First-principles data

| crystal | symmetry | case | functional | remark | result |
|---|---|---|---|---|---|
| Ag$_2$AuCu intermetallic | No. 123 | - | OFR2 | doubtful: it includes the strain energy of another functional's geometry | formation energy 0.03 eV per atom |
| La$_5$Ag intermetallic | No. 123 | (110) in-plane biaxial strain of +3%, no out-of-plane cell relaxation | DFT (LDA) | - | density of states within about 0.2 eV of the Fermi level 1.720 states/eV per atom |
| magnesium zirconium oxide Mg$_2$ZrO$_4$ | No. 12 | - | DFT (r2SCAN) | - | bulk modulus 142 GPa |
| TaRu5Al4 | P4/mmm | - | hybrid DFT (HSE06) | - | theoretical band gap 0.00 eV |